r2SCAN meta-GGA gives a Ga atom (bonded to 4 O; 3.72 Å from the defect) at interstitial H (charge -1; as H on metal; nearest metals In at 1.8 Å, In at 2.1 Å, Ga at 3.3 Å, Zn at 3.4 Å and In at 3.6 Å) in amorphous In-Ga-Zn oxide (In:Ga:Zn = 2:2:1) (remark: not checked against measurements; a learned potential made the glass; usually not the lowest form at this charge; without the cell's charged background, about 0.2 eV higher per unit of positive charge; with the core hole its sign may differ) a Ga 1s binding energy shift without final-state effects, relative to the Ga average in the defect-free film of -0.09 eV and a Ga 1s binding energy shift in the initial-state approximation, relative to the same atom without the defect of -0.06 eV. DFT (PBEsol) predicts that the layered Ruddlesden-Popper perovskite Sr5Ti4O13 ((001) film clamped to the lattice of SrMoO3, space group Cmc21, the ideal Ruddlesden-Popper cell's axes a ≤ b, single domain at 0 K and fixed strain) (remark: the same calculation in r2SCAN+rVV10 missed its lab check; the cell is polar, so this may be a frozen ferroelectric's response) has a cross-plane relative permittivity εr from the D–E chord between ±1 MV/cm of 38.3, an out-of-plane induced polarization at 1 MV/cm of 3.30 μC cm⁻² and an out-of-plane energy storage density at 1 MV/cm of 1.65 J/cm³.